compound & space group & system & functional & remark & result \\
\hline
non-crystalline InGaZnO4 formed by cooling at 270 kelvin per picosecond & - & O atom (neighbours Zn at 1.93 Å (which has 4 O), Zn at 1.97 Å (5 O), Zn at 2.03 Å (4 O), Zn at 2.03 Å (5 O)), defect-free, quenched sample 3, rearranged to a lower form, 1 eV broadening, energy scale calibrated to ZnO's measured peak & r2SCAN with a full core hole & such values missed their lab check; a learned potential made the glass & O K-edge absorption onset at a cross section of 0.25 Mb 532.65 eV; centroid energy of the O K-edge absorption spectrum between 528 and 548 eV 538.52 eV; photon energy of the 1st of 2 absorption maxima at the oxygen K edge 535.6 eV; O K-edge NEXAFS peak energy (2nd peak out of 2) 544.5 eV \\
α-Al2O3 & R-3c & interstitial H, charge +1, C1 symmetry, local vibrational mode: the 3rd highest of 3, a bend or wag of H across its bond to O & DFT (r2SCAN) & - & harmonic isotopic shift on replacing ¹⁶O with ¹⁸O at a site 1.00 Å from the defect's H -5.1 cm-1 \\
cyclo[CH(SiI3)CHCHCHCH] on the Si termination of IrSi(011) (axis setting b < a < c) & - & - & detailed balance with unit sticking on rev-vdW-DF2 & this method missed its lab check on binding energies & log10(k_d/s⁻¹) for desorption at 200 °C 0.0; log10(k_d/s⁻¹) for desorption at 300 °C 3.5; log10(k_d/s⁻¹) for desorption at 400 °C 6.0 \\
single Ti adatom on suspended graphene with one C vacancy, biaxially stretched by 4% & - & where it lands, in a periodic sheet of 71 atoms & r2SCAN+rVV10 & - & electron work function at the surface on the atom's side 3.98 eV \\